PBEsol on HSE06 geometries run on diamond cubic Si (Fd-3m), B on Si's site next to interstitial Ni, charge 0, spin 1/2, about Cs symmetry, nucleus: Ni with 1 B at 2.10 Å and 7 Si at 2.44 to 2.77 Å, part of the defect and with the most spin (remark: not checked against measurements; another electronic state than HSE06's) finished: eQV_zz/h for ⁶¹Ni = -2.27 MHz
DD-PBE0 on HSE06 geometries run on sapphire (aluminum oxide), Ni substitutional on Al (Ni_{Al}), charge -2, spin 1/2, about C1 symmetry, nucleus: Ni with 4 O at 1.97 to 2.24 Å, part of the defect and with the most spin (remark: not checked against measurements) finished: eQV_zz/h for ⁶¹Ni = 98.0 MHz